{"compound": "cubic MgPd(100)/trigonal CaMg2Bi2(0001) junction", "method": "r2SCAN+rVV10", "remark": "this method failed a lab check: work of separation", "ideal work of separation (W_sep) [J m⁻²]": 1.99}
{"compound": "cubic AuZn(110)/hexagonal Ru(10-10) junction", "method": "r2SCAN+rVV10", "ideal work of separation (W_sep) [J m⁻²]": 3.68, "minimum interfacial distance [Å]": 2.55, "work function difference (film minus the substrate) [eV]": 0.0746}
{"compound": "rhombohedral BaNiF6(11-20)/rhombohedral CuRhO2(01-12) junction", "method": "r2SCAN+rVV10", "ideal work of separation (W_sep) [J m⁻²]": 1.50, "minimum interfacial distance [Å]": 2.02, "interfacial dipole shift [eV]": 2.27}
{"compound": "rhombohedral CuRhO2(01-12)/TiO2(100) [P4_2/mnm] junction", "method": "r2SCAN+rVV10", "ideal work of separation (W_sep) [J m⁻²]": 1.16, "minimum interfacial distance [Å]": 1.97, "interfacial dipole shift [eV]": -0.911}
{"compound": "C2/c V2Se9(110) on Pnma Sb2S3(100)", "method": "r2SCAN+rVV10", "ideal work of separation (W_sep) [J m⁻²]": 0.217, "minimum interfacial distance [Å]": 2.45, "interfacial dipole shift [eV]": 0.416}
{"compound": "tetragonal TiAl3(112)/post-perovskite CaPtO3(110) junction, lattice match 2", "method": "r2SCAN+rVV10", "remark": "this method failed a lab check: work of separation", "ideal work of separation (W_sep) [J m⁻²]": 4.17}
{"compound": "tetragonal Si3Ge(112) [diamond structure (110)]/antifluorite Na2O(110) junction", "method": "r2SCAN+rVV10", "ideal work of separation (W_sep) [J m⁻²]": 2.04, "minimum interfacial distance [Å]": 1.73, "interfacial dipole shift [eV]": 3.82}
{"compound": "body-centered tetragonal In(101)/tetragonal W2B(101) junction, lattice match 3", "method": "r2SCAN+rVV10", "ideal work of separation (W_sep) [J m⁻²]": 2.82, "minimum interfacial distance [Å]": 2.42, "work function difference (film minus the substrate) [eV]": -0.428}
{"compound": "P-3m1 Ac2O3(0001) on P63/mmc MoTe2(0001)", "method": "r2SCAN+rVV10", "ideal work of separation (W_sep) [J m⁻²]": 0.380, "minimum interfacial distance [Å]": 3.28, "interfacial dipole shift [eV]": -0.0939}
{"compound": "1T'-MoTe2(001)/bcc W(110) junction", "method": "r2SCAN+rVV10", "ideal work of separation (W_sep) [J m⁻²]": 1.64, "minimum interfacial distance [Å]": 2.69, "work function difference (film minus the substrate) [eV]": -0.317}
{"compound": "fcc Ni(100)/tetragonal BaSrTi2O6(110) [perovskite (100)] junction", "method": "r2SCAN+rVV10", "remark": "this method failed a lab check: work of separation", "ideal work of separation (W_sep) [J m⁻²]": 2.25}
{"compound": "CuCl(OH) homobilayer", "method": "r2SCAN+rVV10", "work of adhesion (W_ad) [J m⁻²]": 0.407, "shear stiffness [GPa/nm]": 15.3, "vertical separation Δz from the lower layer's top atom to the upper layer's bottom atom [Å]": 1.93}
{"compound": "fcc Au(111)/tetragonal CaHCl(001) junction", "method": "r2SCAN+rVV10", "remark": "this method failed a lab check: work of separation", "ideal work of separation (W_sep) [J m⁻²]": 0.366}
{"compound": "Sn(100) in contact with Sc2O3(110)", "method": "r2SCAN+rVV10", "remark": "this method failed a lab check: a work of adhesion's change between two substrates", "separation work [J m⁻²]": 0.680, "work of adhesion (lesser of the work of separation and twice the metal surface energy) [J m⁻²]": 0.682, "contact angle [deg]": 81.5}
{"compound": "Cmcm CaPtO3(010) on P63/mmc MoTe2(0001)", "method": "r2SCAN+rVV10", "ideal work of separation (W_sep) [J m⁻²]": 0.709, "minimum interfacial distance [Å]": 3.27, "interfacial dipole shift [eV]": -2.30}
{"compound": "C2/m TaTe2(20-1) on P63/mmc Hf(0001)", "method": "r2SCAN+rVV10", "ideal work of separation (W_sep) [J m⁻²]": 1.83, "minimum interfacial distance [Å]": 2.82, "work function difference (film minus the substrate) [eV]": 0.342}